Relaxed structures from a DFT study of Ir on Zr's site in ZrO2 (P21/c)

They can include metastable forms and reference structures, such as a clean host or a free molecule. Learned potentials proposed many of the starting structures, and made any amorphous part.

A periodic cell (IrO96Zr47, charge +3, net moment 4 μB), relaxed in HSE06:
144
Lattice="-4.2917 -10.4497 -5.2508 4.2917 -10.4497 5.2508 -11.1685 5.2249 5.2802" pbc="T T T"
Zr -3.333 -10.217 -3.637
O -4.929 -9.075 -2.788
O -4.495 -11.789 -2.455
O -4.509 -6.526 -2.476
O -7.752 -9.533 -1.85
O -2.579 -4.238 -1.872
O -2.619 -14.801 -1.825
O -2.605 -9.542 -1.805
Zr -6.066 -10.667 -1.5
Zr -6.082 -5.445 -1.489
Zr -3.8 -13.294 -1.071
Zr -8.964 -8.061 -1.085
Zr -3.822 -8.035 -1.085
O -2.106 -17.426 -0.793
O -2.089 -12.183 -0.784
O -7.259 -12.144 -0.766
O -12.399 -6.953 -0.769
O -7.261 -6.937 -0.767
O -2.124 -6.897 -0.775
O -0.209 -14.451 -0.118
O -5.376 -14.418 -0.099
O -10.531 -9.179 -0.103
O -5.366 -9.176 -0.124
O -0.249 -9.182 -0.123
O -10.553 -3.953 -0.099
O -0.228 -3.965 -0.127
O -5.353 -3.942 -0.133
O -10.076 -6.494 0.143
O -4.918 -11.723 0.151
O -4.937 -6.484 0.151
O -3.015 -3.463 0.715
O -3.043 -13.966 0.811
O -8.194 -8.754 0.798
O -3.044 -8.716 0.802
O -13.429 -3.485 0.816
O -8.196 -3.517 0.798
Zr -1.408 -18.024 1.146
Zr -6.482 -12.832 1.118
Zr -1.347 -12.85 1.102
Zr -11.616 -7.626 1.123
Zr -6.496 -7.616 1.127
Zr -1.356 -7.588 1.106
Zr -11.65 -2.391 1.129
Zr -6.492 -2.389 1.11
Zr -1.338 -2.427 1.191
Zr 0.899 -15.472 1.529
Zr -9.389 -10.238 1.535
Zr -4.232 -10.223 1.533
Zr 0.82 -10.208 1.454
Zr -9.393 -5.003 1.544
Zr -4.244 -4.99 1.532
Zr 0.902 -5.018 1.53
Zr -4.238 0.212 1.534
Zr -4.275 -15.439 1.551
O -2.49 -11.329 1.84
O -2.539 -6.096 1.843
O -7.68 -0.91 1.85
O -2.526 -0.921 1.84
O -2.56 -16.582 1.861
O -7.693 -11.367 1.863
O -12.823 -6.125 1.886
O -7.69 -6.13 1.865
O -5.824 -14.332 2.524
O -0.657 -14.314 2.522
O -10.964 -9.135 2.523
O -5.799 -9.11 2.517
O -0.59 -9.087 2.527
O -10.974 -3.882 2.526
O -5.806 -3.88 2.505
O -0.655 -3.873 2.522
O -5.805 1.334 2.519
O -5.343 -1.342 2.748
O -5.375 -17.014 2.76
O -10.521 -11.856 2.756
O -5.347 -11.79 2.767
O -0.14 -11.769 2.756
O -10.503 -6.587 2.771
O -5.35 -6.551 2.784
O -0.223 -6.545 2.761
O -10.526 -1.337 2.768
O -8.653 -14.764 3.4
O -3.487 -14.772 3.423
O -8.629 -9.563 3.431
O 1.767 -9.554 3.403
O -3.459 -9.54 3.423
O -8.64 -4.327 3.437
O -3.455 -4.278 3.385
O -8.613 0.867 3.435
Zr -12.076 -10.693 3.74
Zr -6.917 -10.679 3.731
Zr -1.77 -10.672 3.744
Zr -6.933 -5.445 3.749
Zr -1.789 -5.435 3.744
Zr -6.895 -0.226 3.738
Zr -6.925 -15.903 3.752
Zr -12.059 -5.464 3.757
Zr -12.079 -0.215 3.756
Zr 0.432 -13.296 4.12
Zr -9.8 -13.29 4.172
Zr -4.682 -13.285 4.17
Zr -9.826 -8.084 4.16
Zr -4.664 -8.059 4.16
Zr 0.43 -7.996 4.195
Zr -9.84 -2.83 4.161
Zr -4.675 -2.824 4.156
Zr -9.783 2.333 4.17
O 2.49 -11.936 4.432
O -8.134 -12.183 4.478
O -2.955 -12.162 4.47
O -8.125 -6.943 4.499
O -2.972 -6.921 4.488
O -8.129 -1.718 4.475
O -11.372 -14.824 4.993
O -6.25 -9.178 5.142
O -1.093 -9.18 5.143
O -6.232 -3.954 5.145
O -10.974 -11.812 5.412
O -5.807 -11.723 5.394
O -0.6 -11.727 5.363
O -10.934 -6.496 5.398
O -0.62 -6.518 5.384
O -10.946 -1.279 5.405
O -5.793 -1.27 5.377
O -5.798 -6.513 5.452
O -10.698 3.75 5.642
O 1.255 -8.761 6.01
O -3.895 -3.531 6.034
O -9.061 -8.735 6.059
O -3.91 -8.748 6.053
O -9.082 -3.531 6.062
O -9.073 1.721 6.071
Zr -7.342 -7.696 6.329
Zr -7.384 -2.378 6.327
Zr -2.21 -7.635 6.377
Zr -5.089 -10.251 6.787
Zr -5.068 -4.997 6.769
O -8.564 -11.344 7.114
O -3.429 -6.152 7.118
O -8.532 -6.082 7.116
O -8.559 -0.9 7.101
O -6.627 -9.08 7.765
O -6.797 -3.953 7.759
O -6.315 -6.472 8.198
Ir -7.841 -5.342 8.746

A periodic cell (IrO96Zr47, charge +2, net moment 3 μB), relaxed in HSE06:
144
Lattice="-4.2917 -10.4497 -5.2508 4.2917 -10.4497 5.2508 -11.1685 5.2249 5.2802" pbc="T T T"
Zr -3.364 -10.327 -3.711
O -4.925 -9.102 -2.813
O -4.502 -6.543 -2.484
O -4.509 -11.781 -2.407
O -7.751 -9.526 -1.854
O -2.578 -4.246 -1.875
O -2.602 -14.796 -1.823
O -2.615 -9.576 -1.827
Zr -6.069 -10.666 -1.498
Zr -6.068 -5.449 -1.492
Zr -3.799 -13.3 -1.066
Zr -8.958 -8.059 -1.084
Zr -3.802 -8.07 -1.119
O -2.114 -17.413 -0.78
O -2.089 -12.189 -0.777
O -7.268 -12.136 -0.756
O -7.257 -6.932 -0.764
O -2.118 -6.912 -0.788
O -12.418 -6.93 -0.744
O -5.375 -14.418 -0.096
O -0.204 -14.447 -0.116
O -10.511 -9.176 -0.108
O -5.36 -9.171 -0.133
O -0.253 -9.182 -0.132
O -10.552 -3.96 -0.1
O -0.23 -3.994 -0.106
O -5.352 -3.93 -0.139
O -10.073 -6.499 0.14
O -4.929 -6.472 0.145
O -4.925 -11.725 0.172
O -2.998 -3.454 0.696
O -3.038 -13.974 0.816
O -8.179 -8.757 0.799
O -3.04 -8.727 0.788
O -13.437 -3.53 0.796
O -8.197 -3.515 0.8
Zr -1.391 -18.046 1.138
Zr -6.483 -12.834 1.124
Zr -1.342 -12.85 1.104
Zr -11.615 -7.644 1.123
Zr -6.48 -7.607 1.123
Zr -1.358 -7.588 1.101
Zr -11.672 -2.404 1.123
Zr -6.497 -2.379 1.112
Zr -1.258 -2.39 1.177
Zr 0.816 -10.201 1.445
Zr 0.901 -15.469 1.527
Zr -9.38 -10.239 1.537
Zr -4.233 -10.222 1.533
Zr -9.396 -5.008 1.543
Zr -4.223 -4.961 1.51
Zr 0.921 -5.02 1.532
Zr -4.23 0.209 1.535
Zr -4.265 -15.446 1.557
O -2.499 -11.336 1.843
O -2.535 -6.091 1.835
O -2.517 -0.911 1.836
O -2.555 -16.595 1.867
O -7.692 -11.373 1.875
O -12.801 -6.145 1.887
O -7.686 -6.129 1.861
O -7.694 -0.902 1.854
O -5.819 -14.333 2.527
O -0.65 -14.317 2.52
O -10.95 -9.144 2.528
O -5.797 -9.11 2.519
O -0.604 -9.085 2.518
O -10.973 -3.885 2.522
O -5.799 -3.874 2.494
O -0.63 -3.866 2.529
O -5.804 1.34 2.514
O -5.355 -1.333 2.749
O -5.376 -17.012 2.763
O -10.514 -11.854 2.756
O -5.349 -11.79 2.781
O -0.15 -11.765 2.751
O -10.487 -6.591 2.775
O -5.348 -6.551 2.782
O -0.227 -6.545 2.766
O -10.533 -1.333 2.773
O -8.65 -14.762 3.389
O -3.481 -14.773 3.428
O -8.621 -9.562 3.437
O -3.455 -9.532 3.417
O 1.751 -9.522 3.374
O -8.633 -4.322 3.427
O -3.448 -4.266 3.375
O -8.625 0.905 3.431
Zr -12.068 -10.7 3.746
Zr -6.917 -10.685 3.748
Zr -1.77 -10.67 3.742
Zr -12.071 -5.466 3.745
Zr -6.928 -5.446 3.741
Zr -1.786 -5.428 3.738
Zr -6.924 -0.201 3.737
Zr -6.93 -15.908 3.755
Zr -12.076 -0.218 3.76
Zr 0.452 -13.286 4.127
Zr -4.677 -2.815 4.15
Zr -9.816 -13.307 4.17
Zr -4.683 -13.285 4.176
Zr -9.82 -8.08 4.162
Zr -4.667 -8.057 4.16
Zr 0.43 -7.993 4.192
Zr -9.841 -2.831 4.157
Zr -9.837 2.392 4.253
O 2.408 -11.904 4.379
O -8.141 -12.188 4.483
O -2.962 -12.155 4.474
O -8.118 -6.94 4.497
O -2.974 -6.911 4.484
O -8.137 -1.705 4.477
O -11.421 -14.741 4.961
O -1.094 -9.176 5.136
O -6.227 -3.954 5.131
O -6.251 -9.174 5.155
O -10.969 -11.804 5.408
O -5.818 -11.725 5.405
O -0.608 -11.72 5.364
O -10.936 -6.497 5.398
O -5.793 -6.513 5.449
O -0.623 -6.515 5.388
O -10.944 -1.291 5.409
O -5.798 -1.267 5.38
O -10.76 3.712 5.664
O 1.25 -8.759 6.006
O -3.905 -8.75 6.041
O -9.081 -3.533 6.041
O -3.895 -3.534 6.027
O -9.058 -8.73 6.065
O -8.992 1.624 6.054
Zr -7.344 -7.677 6.346
Zr -7.382 -2.378 6.326
Zr -2.211 -7.633 6.375
Zr -5.1 -10.227 6.812
Zr -5.072 -4.996 6.764
O -8.569 -11.353 7.112
O -3.433 -6.158 7.123
O -8.542 -6.064 7.095
O -8.566 -0.941 7.132
O -6.791 -3.947 7.74
O -6.647 -9.058 7.789
O -6.341 -6.451 8.181
Ir -7.863 -5.326 8.746

A periodic cell (IrO96Zr47, charge +1, net moment 2 μB), relaxed in HSE06:
144
Lattice="-4.2917 -10.4497 -5.2508 4.2917 -10.4497 5.2508 -11.1685 5.2249 5.2802" pbc="T T T"
Zr -3.385 -10.296 -3.74
O -4.938 -9.106 -2.778
O -4.491 -6.553 -2.494
O -4.511 -11.78 -2.422
O -2.582 -4.254 -1.867
O -2.604 -14.787 -1.832
O -2.616 -9.565 -1.834
O -7.763 -9.541 -1.841
Zr -6.069 -10.669 -1.499
Zr -6.062 -5.458 -1.51
Zr -3.804 -13.296 -1.077
Zr -8.961 -8.061 -1.085
Zr -3.806 -8.071 -1.116
O -2.117 -17.39 -0.777
O -2.096 -12.18 -0.782
O -7.27 -12.148 -0.759
O -12.405 -6.935 -0.755
O -7.256 -6.937 -0.768
O -2.117 -6.914 -0.792
O -0.238 -19.843 -0.222
O -5.375 -14.414 -0.107
O -0.208 -14.433 -0.121
O -10.513 -9.181 -0.11
O -5.369 -9.175 -0.125
O -0.253 -9.173 -0.137
O -10.541 -3.961 -0.107
O -0.231 -3.979 -0.118
O -5.349 -3.932 -0.142
O -10.07 -6.499 0.14
O -4.929 -6.473 0.138
O -4.932 -11.725 0.165
O -3.001 -3.451 0.704
O -3.038 -13.973 0.806
O -8.185 -8.754 0.803
O -3.049 -8.725 0.791
O -13.398 -3.524 0.812
O -8.192 -3.519 0.797
Zr -1.361 -18.082 1.109
Zr -6.491 -12.845 1.123
Zr -1.341 -12.844 1.099
Zr -11.627 -7.636 1.122
Zr -6.481 -7.61 1.119
Zr -1.359 -7.587 1.096
Zr -11.667 -2.398 1.117
Zr -6.493 -2.382 1.11
Zr -1.259 -2.375 1.156
Zr -4.248 -15.458 1.547
Zr 0.904 -15.464 1.522
Zr -9.386 -10.24 1.54
Zr -4.242 -10.225 1.534
Zr 0.815 -10.189 1.466
Zr -9.396 -5.008 1.541
Zr -4.223 -4.96 1.507
Zr 0.92 -5.008 1.523
Zr -4.231 0.213 1.533
O -2.514 -11.342 1.84
O -2.535 -6.088 1.829
O -2.52 -0.905 1.836
O -2.539 -16.599 1.856
O -7.694 -11.371 1.87
O -12.806 -6.135 1.874
O -7.688 -6.132 1.86
O -7.691 -0.904 1.851
O -5.811 -14.339 2.519
O -0.647 -14.318 2.514
O -10.951 -9.14 2.525
O -5.803 -9.108 2.517
O -0.652 -9.087 2.501
O -10.964 -3.886 2.519
O -5.8 -3.877 2.496
O -0.634 -3.863 2.515
O -5.806 1.34 2.51
O -0.169 -11.769 2.747
O -5.37 -17.017 2.763
O -10.522 -11.864 2.76
O -5.356 -11.796 2.777
O -10.491 -6.587 2.774
O -5.348 -6.554 2.771
O -0.224 -6.549 2.76
O -10.526 -1.336 2.771
O -5.357 -1.337 2.754
O -8.651 -14.768 3.398
O -3.474 -14.778 3.424
O -8.628 -9.563 3.44
O -3.469 -9.544 3.419
O 1.68 -9.494 3.369
O -8.627 -4.321 3.424
O -3.454 -4.277 3.381
O -8.626 0.907 3.426
Zr -6.927 -15.906 3.749
Zr -12.068 -10.697 3.747
Zr -1.773 -10.667 3.738
Zr -12.08 -5.459 3.736
Zr -6.926 -5.45 3.74
Zr -1.781 -5.434 3.736
Zr -6.927 -0.204 3.737
Zr -6.929 -10.697 3.754
Zr -12.071 -0.217 3.755
Zr 0.462 -13.279 4.125
Zr -9.854 -13.34 4.19
Zr -4.678 -13.29 4.169
Zr -9.82 -8.072 4.167
Zr -4.673 -8.06 4.157
Zr 0.452 -8.015 4.175
Zr -9.839 -2.833 4.156
Zr -4.68 -2.824 4.16
Zr -9.845 2.413 4.223
O 2.373 -11.921 4.368
O -8.143 -12.185 4.489
O -2.961 -12.159 4.472
O -8.115 -6.939 4.497
O -2.972 -6.921 4.472
O -8.134 -1.706 4.479
O -1.096 -9.177 5.131
O -6.236 -3.962 5.142
O -6.249 -9.181 5.152
O -10.956 -11.776 5.405
O -5.804 -11.727 5.4
O -0.612 -11.718 5.366
O -10.942 -6.491 5.397
O -5.784 -6.517 5.425
O -0.634 -6.504 5.389
O -10.944 -1.281 5.403
O -5.799 -1.271 5.385
O -10.767 3.74 5.634
O -3.905 -8.746 6.04
O 1.234 -8.741 6.028
O -9.083 -3.527 6.036
O -3.905 -3.537 6.038
O -9.06 -8.723 6.07
O -9 1.638 6.051
Zr -7.383 -2.384 6.338
Zr -7.333 -7.665 6.363
Zr -2.204 -7.629 6.367
Zr -5.099 -10.228 6.805
Zr -5.093 -5.019 6.785
O -8.561 -11.344 7.111
O -3.423 -6.151 7.113
O -8.548 -6.071 7.079
O -8.566 -0.933 7.126
O -6.654 -9.083 7.781
O -6.807 -3.96 7.761
O -6.293 -6.499 8.119
Ir -7.892 -5.345 8.738

A periodic cell (IrO96Zr47, net moment 1 μB), relaxed in HSE06:
144
Lattice="-4.2917 -10.4497 -5.2508 4.2917 -10.4497 5.2508 -11.1685 5.2249 5.2802" pbc="T T T"
Zr -3.391 -10.28 -3.74
O -4.943 -9.103 -2.761
O -4.491 -6.56 -2.491
O -4.512 -11.773 -2.449
O -2.596 -4.308 -1.856
O -2.608 -14.778 -1.837
O -2.616 -9.561 -1.834
O -7.766 -9.534 -1.832
Zr -6.07 -10.669 -1.502
Zr -6.042 -5.432 -1.509
Zr -3.816 -13.29 -1.095
Zr -8.958 -8.054 -1.085
Zr -3.808 -8.07 -1.109
O -2.111 -17.391 -0.781
O -2.102 -12.175 -0.785
O -7.272 -12.15 -0.758
O -12.405 -6.94 -0.766
O -7.254 -6.921 -0.768
O -2.107 -6.933 -0.789
O -0.242 -19.783 -0.18
O -5.38 -14.409 -0.114
O -0.216 -14.428 -0.129
O -10.515 -9.18 -0.111
O -5.373 -9.173 -0.118
O -0.239 -9.186 -0.129
O -10.539 -3.961 -0.108
O -0.221 -3.987 -0.126
O -5.349 -3.93 -0.13
O -10.074 -6.496 0.143
O -4.924 -6.479 0.139
O -4.934 -11.722 0.154
O -3.014 -3.48 0.748
O -3.045 -13.971 0.795
O -8.188 -8.744 0.802
O -3.047 -8.734 0.793
O -13.386 -3.524 0.809
O -8.193 -3.523 0.796
Zr -1.353 -18.082 1.109
Zr -6.494 -12.843 1.121
Zr -1.345 -12.848 1.107
Zr -11.637 -7.629 1.119
Zr -6.484 -7.606 1.116
Zr -1.349 -7.602 1.102
Zr -11.664 -2.397 1.116
Zr -6.484 -2.39 1.104
Zr -1.304 -2.339 1.094
Zr -4.24 -15.457 1.54
Zr 0.903 -15.464 1.524
Zr -9.392 -10.234 1.54
Zr -4.247 -10.225 1.537
Zr 0.853 -10.221 1.5
Zr -9.398 -5.005 1.544
Zr -4.231 -4.967 1.51
Zr 0.906 -4.998 1.521
Zr -4.241 0.22 1.534
O -2.536 -11.35 1.844
O -2.535 -6.103 1.831
O -2.531 -16.586 1.851
O -7.693 -11.359 1.864
O -12.814 -6.131 1.87
O -7.694 -6.134 1.866
O -7.692 -0.905 1.851
O -2.541 -0.895 1.863
O -5.807 -14.337 2.515
O -0.638 -14.32 2.5
O -10.956 -9.126 2.521
O -5.807 -9.106 2.517
O -0.641 -9.097 2.503
O -10.964 -3.885 2.522
O -5.806 -3.879 2.505
O -0.641 -3.865 2.504
O -5.809 1.344 2.51
O -0.206 -11.772 2.748
O -5.365 -17.014 2.761
O -10.515 -11.825 2.767
O -5.362 -11.795 2.775
O -10.497 -6.58 2.779
O -5.357 -6.559 2.773
O -0.218 -6.559 2.758
O -10.518 -1.34 2.774
O -5.36 -1.34 2.76
O -8.636 -14.767 3.41
O -3.468 -14.769 3.419
O -8.626 -9.55 3.432
O -3.473 -9.541 3.42
O 1.682 -9.538 3.408
O -8.627 -4.32 3.426
O -3.466 -4.295 3.399
O -8.63 0.906 3.428
Zr -6.928 -15.904 3.744
Zr -12.075 -10.69 3.748
Zr -1.775 -10.674 3.741
Zr -12.082 -5.458 3.745
Zr -6.926 -5.451 3.746
Zr -1.775 -5.434 3.728
Zr -6.933 -0.21 3.738
Zr -6.932 -10.689 3.755
Zr -12.072 -0.226 3.756
Zr 0.554 -13.23 4.137
Zr -9.86 -13.333 4.184
Zr -4.678 -13.29 4.168
Zr -9.826 -8.071 4.172
Zr -4.678 -8.06 4.163
Zr 0.467 -8.039 4.166
Zr -9.837 -2.839 4.168
Zr -4.68 -2.828 4.163
Zr -9.857 2.417 4.209
O 2.267 -12.059 4.439
O -8.139 -12.176 4.487
O -2.974 -12.155 4.476
O -8.13 -6.925 4.511
O -2.973 -6.923 4.472
O -8.135 -1.709 4.484
O -1.097 -9.173 5.129
O -6.238 -3.962 5.144
O -6.247 -9.183 5.151
O -10.954 -11.766 5.407
O -5.801 -11.727 5.401
O -0.632 -11.708 5.378
O -10.944 -6.501 5.407
O -5.793 -6.511 5.423
O -0.631 -6.499 5.383
O -10.942 -1.288 5.408
O -5.8 -1.271 5.39
O -10.789 3.791 5.568
O -3.905 -8.743 6.044
O 1.23 -8.731 6.038
O -3.911 -3.522 6.048
O -9.058 -8.748 6.059
O -9.067 -3.543 6.05
O -9.016 1.659 6.051
Zr -7.356 -7.639 6.385
Zr -2.202 -7.62 6.361
Zr -7.376 -2.382 6.358
Zr -5.101 -10.226 6.805
Zr -5.108 -5.009 6.795
O -8.556 -11.355 7.112
O -3.418 -6.141 7.108
O -8.567 -0.924 7.125
O -8.597 -6.16 7.15
O -6.659 -9.081 7.781
O -6.748 -3.9 7.775
O -6.277 -6.488 8.082
Ir -7.844 -5.339 8.786

A periodic cell (IrO96Zr47, charge -1), relaxed in HSE06:
144
Lattice="-4.2917 -10.4497 -5.2508 4.2917 -10.4497 5.2508 -11.1685 5.2249 5.2802" pbc="T T T"
Zr -3.392 -10.278 -3.742
O -4.948 -9.106 -2.746
O -4.488 -6.567 -2.496
O -4.52 -11.765 -2.434
O -2.603 -4.324 -1.851
O -2.612 -14.774 -1.834
O -2.613 -9.559 -1.831
O -7.777 -9.543 -1.82
Zr -6.073 -10.669 -1.498
Zr -6.037 -5.43 -1.516
Zr -3.82 -13.284 -1.097
Zr -8.959 -8.051 -1.082
Zr -3.808 -8.072 -1.109
O -2.105 -17.394 -0.783
O -7.273 -12.156 -0.762
O -2.106 -12.169 -0.785
O -12.392 -6.943 -0.766
O -7.248 -6.927 -0.776
O -2.105 -6.94 -0.793
O -0.218 -19.749 -0.143
O -5.383 -14.399 -0.118
O -0.221 -14.423 -0.128
O -10.512 -9.181 -0.109
O -5.379 -9.173 -0.114
O -0.232 -9.182 -0.123
O -10.532 -3.962 -0.107
O -0.221 -3.987 -0.13
O -5.355 -3.931 -0.126
O -10.068 -6.495 0.147
O -4.921 -6.478 0.133
O -4.941 -11.719 0.161
O -3.048 -13.963 0.796
O -8.191 -8.734 0.811
O -3.058 -8.73 0.797
O -13.36 -3.534 0.813
O -8.195 -3.513 0.805
O -3.018 -3.481 0.756
Zr -1.341 -18.097 1.1
Zr -6.501 -12.848 1.122
Zr -1.339 -12.841 1.107
Zr -11.64 -7.627 1.12
Zr -6.482 -7.605 1.114
Zr -1.35 -7.603 1.104
Zr -11.662 -2.397 1.116
Zr -6.479 -2.387 1.102
Zr -1.304 -2.326 1.077
Zr -4.233 -15.455 1.539
Zr 0.904 -15.463 1.522
Zr -9.394 -10.231 1.545
Zr -4.251 -10.226 1.541
Zr 0.876 -10.206 1.525
Zr -9.398 -5.004 1.546
Zr -4.233 -4.965 1.507
Zr 0.908 -4.989 1.518
Zr -4.242 0.228 1.533
O -2.521 -16.574 1.843
O -2.543 -11.353 1.845
O -2.537 -6.1 1.828
O -7.687 -0.895 1.844
O -7.691 -11.354 1.86
O -12.801 -6.125 1.875
O -7.685 -6.121 1.853
O -2.54 -0.883 1.857
O -5.802 -14.335 2.516
O -0.639 -14.321 2.495
O -10.954 -9.116 2.525
O -5.811 -9.103 2.517
O -0.7 -9.095 2.495
O -10.959 -3.882 2.527
O -5.806 -3.877 2.505
O -0.642 -3.859 2.5
O -5.813 1.35 2.513
O -0.21 -11.773 2.745
O -5.359 -17.013 2.766
O -10.512 -11.807 2.772
O -5.366 -11.795 2.779
O -10.488 -6.574 2.782
O -5.354 -6.56 2.766
O -0.219 -6.556 2.754
O -10.513 -1.341 2.775
O -5.362 -1.339 2.761
O -8.633 -14.77 3.417
O -3.468 -14.772 3.427
O -8.63 -9.557 3.435
O -3.485 -9.552 3.429
O 1.584 -9.524 3.43
O -8.628 -4.327 3.435
O -3.471 -4.299 3.403
O -8.632 0.911 3.426
Zr -6.927 -15.902 3.744
Zr -1.769 -10.666 3.736
Zr -6.924 -5.455 3.746
Zr -1.774 -5.431 3.726
Zr -6.936 -0.204 3.736
Zr -12.076 -10.689 3.753
Zr -6.935 -10.692 3.759
Zr -12.075 -5.456 3.751
Zr -12.069 -0.226 3.755
Zr 0.573 -13.221 4.14
Zr -9.872 -13.346 4.191
Zr -4.674 -13.287 4.17
Zr -9.823 -8.067 4.176
Zr -4.681 -8.06 4.163
Zr 0.461 -8.046 4.162
Zr -9.834 -2.836 4.173
Zr -4.684 -2.832 4.167
Zr -9.867 2.437 4.201
O 2.268 -12.089 4.419
O -8.137 -12.178 4.487
O -2.97 -12.157 4.473
O -8.11 -6.953 4.481
O -2.97 -6.927 4.463
O -8.13 -1.706 4.475
O -6.24 -9.191 5.149
O -1.109 -9.17 5.137
O -6.241 -3.964 5.138
O -10.947 -11.755 5.406
O -5.796 -11.729 5.402
O -0.631 -11.704 5.378
O -10.947 -6.499 5.406
O -5.79 -6.508 5.408
O -0.646 -6.479 5.391
O -10.941 -1.284 5.407
O -5.797 -1.268 5.392
O -10.75 3.756 5.624
O -3.911 -8.73 6.05
O -9.057 -8.754 6.058
O 1.215 -8.708 6.067
O -9.066 -3.518 6.057
O -3.917 -3.521 6.053
O -9.002 1.649 6.052
Zr -7.35 -7.632 6.394
Zr -2.203 -7.611 6.363
Zr -7.368 -2.374 6.365
Zr -5.102 -10.222 6.805
Zr -5.128 -5.02 6.809
O -8.553 -11.357 7.111
O -8.594 -6.163 7.065
O -3.404 -6.125 7.102
O -8.565 -0.916 7.126
O -6.672 -9.097 7.779
O -6.729 -3.864 7.754
O -6.212 -6.524 8.062
Ir -7.863 -5.318 8.725

A periodic cell (IrO96Zr47, charge -1), relaxed in HSE06:
144
Lattice="-4.2917 -10.4497 -5.2508 4.2917 -10.4497 5.2508 -11.1685 5.2249 5.2802" pbc="T T T"
Zr -3.391 -10.28 -3.74
O -4.947 -9.108 -2.744
O -4.487 -6.57 -2.493
O -4.519 -11.767 -2.432
O -2.611 -14.776 -1.831
O -2.612 -9.561 -1.829
O -7.776 -9.545 -1.817
O -2.602 -4.326 -1.849
Zr -6.072 -10.671 -1.496
Zr -6.036 -5.433 -1.513
Zr -3.819 -13.286 -1.095
Zr -8.958 -8.053 -1.08
Zr -3.807 -8.074 -1.106
O -2.104 -17.396 -0.781
O -7.272 -12.158 -0.759
O -2.105 -12.171 -0.783
O -12.391 -6.945 -0.764
O -7.247 -6.929 -0.773
O -2.104 -6.942 -0.791
O -0.217 -19.751 -0.141
O -5.382 -14.401 -0.116
O -0.22 -14.425 -0.126
O -10.511 -9.183 -0.106
O -5.378 -9.175 -0.112
O -0.231 -9.184 -0.12
O -10.531 -3.964 -0.105
O -0.22 -3.989 -0.128
O -5.354 -3.933 -0.124
O -10.067 -6.497 0.149
O -4.92 -6.48 0.136
O -4.94 -11.721 0.163
O -3.047 -13.965 0.799
O -8.19 -8.736 0.813
O -3.057 -8.732 0.799
O -13.359 -3.536 0.815
O -8.194 -3.515 0.807
O -3.017 -3.483 0.758
Zr -1.34 -18.099 1.102
Zr -6.5 -12.85 1.124
Zr -1.338 -12.844 1.109
Zr -11.639 -7.629 1.123
Zr -6.481 -7.607 1.116
Zr -1.349 -7.605 1.106
Zr -11.661 -2.399 1.118
Zr -6.478 -2.39 1.104
Zr -1.303 -2.328 1.079
Zr -4.232 -15.457 1.542
Zr 0.905 -15.465 1.524
Zr -9.393 -10.233 1.547
Zr -4.25 -10.228 1.543
Zr 0.877 -10.208 1.527
Zr -9.397 -5.006 1.549
Zr -4.232 -4.967 1.51
Zr 0.909 -4.991 1.52
Zr -4.241 0.226 1.535
O -2.52 -16.576 1.846
O -2.542 -11.355 1.847
O -2.536 -6.102 1.83
O -7.686 -0.897 1.847
O -7.69 -11.357 1.862
O -12.8 -6.127 1.877
O -7.684 -6.123 1.856
O -2.539 -0.885 1.859
O -5.802 -14.337 2.518
O -0.638 -14.323 2.498
O -10.953 -9.118 2.528
O -5.811 -9.105 2.519
O -0.699 -9.097 2.497
O -10.958 -3.884 2.529
O -5.806 -3.879 2.507
O -0.641 -3.861 2.502
O -5.812 1.348 2.516
O -0.209 -11.775 2.748
O -5.358 -17.015 2.769
O -10.512 -11.81 2.775
O -5.365 -11.797 2.781
O -10.487 -6.576 2.785
O -5.353 -6.562 2.768
O -0.218 -6.558 2.756
O -10.512 -1.343 2.777
O -5.361 -1.341 2.763
O -8.632 -14.772 3.42
O -3.467 -14.774 3.429
O -8.629 -9.559 3.438
O -3.484 -9.554 3.431
O 1.585 -9.526 3.432
O -8.627 -4.329 3.438
O -3.47 -4.301 3.405
O -8.631 0.909 3.428
Zr -6.926 -15.904 3.746
Zr -1.768 -10.668 3.739
Zr -6.923 -5.457 3.748
Zr -1.773 -5.433 3.729
Zr -6.935 -0.206 3.738
Zr -12.076 -10.691 3.755
Zr -6.934 -10.694 3.761
Zr -12.074 -5.458 3.754
Zr -12.068 -0.228 3.758
Zr 0.574 -13.223 4.142
Zr -9.871 -13.348 4.193
Zr -4.674 -13.289 4.172
Zr -9.822 -8.069 4.178
Zr -4.68 -8.062 4.165
Zr 0.462 -8.048 4.164
Zr -9.833 -2.838 4.176
Zr -4.683 -2.834 4.169
Zr -9.866 2.435 4.203
O 2.269 -12.091 4.421
O -8.136 -12.18 4.49
O -2.969 -12.16 4.476
O -8.109 -6.955 4.483
O -2.969 -6.93 4.466
O -8.129 -1.708 4.478
O -1.108 -9.172 5.14
O -6.24 -3.966 5.14
O -6.239 -9.193 5.151
O -10.946 -11.757 5.408
O -5.795 -11.731 5.404
O -0.63 -11.706 5.381
O -10.946 -6.501 5.408
O -5.789 -6.51 5.41
O -0.645 -6.481 5.393
O -10.94 -1.286 5.409
O -5.796 -1.27 5.394
O -10.749 3.754 5.626
O -9.056 -8.756 6.06
O -3.91 -8.732 6.052
O 1.216 -8.71 6.069
O -9.066 -3.52 6.06
O -3.916 -3.523 6.055
O -9.001 1.647 6.055
Zr -7.349 -7.634 6.396
Zr -2.202 -7.613 6.365
Zr -7.367 -2.376 6.367
Zr -5.101 -10.224 6.807
Zr -5.127 -5.022 6.811
O -8.552 -11.359 7.113
O -8.593 -6.165 7.067
O -3.403 -6.127 7.105
O -8.564 -0.918 7.128
O -6.671 -9.099 7.781
O -6.728 -3.866 7.757
O -6.212 -6.526 8.064
Ir -7.862 -5.32 8.727
